{"formula": "AgAuO2", "sg": "R-3m", "xc": "SevenNet-l3i5 (machine-learned potential)", "lowest optical phonon at the zone centre (negative if imaginary) [cm⁻¹]": 75.21}